First-principles data

r²SCANh predicts that SmY3Ti4O14 (R-3m) (remark: 4f levels left out) has a theoretical band gap of 4.21 eV.
DFT-r2SCAN predicts that a dilute Cu impurity in cubic TlPb7 (Fm-3m) has a heat of solution of Cu of 1.07 eV, a heat of solution of Cu at saturation of 1.07 eV, a change of volume by one atom of Cu of -9.7 Å³ and an excess of the heat at saturation over that from the element of 0.00 eV.
r²SCAN+rVV10 predicts that triclinic Li4Ag5CuCd4In10S24 (P1) has a net moment of 0.00 μB/atom.
r²SCAN+rVV10 gives monoclinic GdSc22CrTe12Se24 (Pm) a density of 4.80 g/cm³ and an energy above competing phases of 50 meV/atom.
DFT-r2SCAN predicts that rhombohedral IrCu (R-3m) has a density of 16.21 g/cm³, an energy above competing phases of 84 meV/atom, a cohesive energy of 5.41 eV/atom and a states at Fermi level of 0.98 per eV per atom.
DFT-r2SCAN predicts that trigonal Pt2Ti13N12 (P-3m1) has a net moment of 0.00 μB/atom.
DFT-r2SCAN predicts that the (11-1) surface of monoclinic BaBiO3 (C2/m) (remark: perhaps lowered by a distortion) has a surface energy of 0.52 J/m2.
DFT-r2SCAN gives the (112) facet of tetragonal MoB (I4_1/amd) an adsorption energy of H by r2SCAN of -0.29 eV, an adsorption energy of N by r2SCAN of -1.05 eV and an adsorption energy of H less that of N by r2SCAN of 0.76 eV.
DFT-r2SCAN predicts that Ti2Co9Al (P4/mmm) has a density of 7.84 g/cm³, an energy above competing phases of 109 meV/atom, a cohesive energy of 4.79 eV/atom and a states at Fermi level of 0.54 per eV per atom.
DFT-r2SCAN gives rhombohedral MnCo3NiAl5 (R3m) a theoretical band gap of 0.00 eV.
r²SCAN+U+rVV10, with faces that a learned potential relaxed and DFT didn't gives rhombohedral Ca2Ni3O8 (R-3m) a formation energy of a 5 nm particle, from slabs that a learned potential relaxed and DFT didn't of -1.427 eV per atom.
DFT-HSE06 gives trigonal Ba3Pb2TiO9 (P-3m1) a theoretical least direct gap of 2.22 eV, a theoretical band gap with spin-orbit coupling of 2.15 eV, a density of 7.79 g/cm³ and an energy above competing phases of 12 meV/atom.
r²SCAN+U gives FeCrO(PO4) (C2/c) a net moment of 0.00 μB/atom.
DFT-r2SCAN predicts that the (10-12) facet of hexagonal Lu2Co3Ga (P6_3/mmc) has a work function of 3.13 eV.
r²SCAN+rVV10 predicts that monoclinic Cs2Bi6O3S6Cl2 (C2/m) has a bulk modulus of 45 GPa.
DD-RSH-CAM with spin-orbit coupling predicts that tetragonal CuCd2AlTe4 (I-42m) has a theoretical band gap of 1.98 eV.
a learned potential, on slabs that it relaxed and DFT didn't predicts that trigonal TlVSiO5 (P3_121) has a mean surface energy of the equilibrium shape, from slabs that a learned potential relaxed and DFT didn't of 0.35 J/m², a share of the equilibrium shape on its main form of face, from slabs that a learned potential relaxed and DFT didn't of 87 %, a flatness of the equilibrium shape, from slabs that a learned potential relaxed and DFT didn't of 1, an elongation of the equilibrium shape, from slabs that a learned potential relaxed and DFT didn't of 4.04 and a sphericity of the equilibrium shape, from slabs that a learned potential relaxed and DFT didn't of 0.73.
DFT-r2SCAN predicts that NbSi (I41/amd) has a volume of 15.3 Å³/atom.
r²SCAN+rVV10 gives tetragonal CuAu2TaTe4 (P-42m) a shear modulus of 20 GPa and a Young's modulus of 51 GPa.
the study of a defect (r²SCAN, against HSE06's band edges, with one trapped carrier's self-interaction removed) predicts that a Se-on-Br substitution (Se(Br)) in rhombohedral KCa4P2Br3 (R-3m) has a defect's formation energy in mid-gap, under the growth that favours it of 0.09 eV.
r²SCAN+rVV10 gives β-InSe (P6_3/mmc) a net moment of 0.00 μB/atom.
DFT-r2SCAN predicts that triclinic Ta3ReSb12O32 (P1) has a volume of 13.3 Å³/atom.
DFT-r2SCAN gives Ti3Si2 (P4/mbm) (elements: metals) an energy of the cheapest swap of two unlike atoms of 3.71 eV.
r²SCAN+rVV10 gives hexagonal ordered AcSb0.5As0.5 (P6_3/mmc) a net moment of 0.00 μB/atom.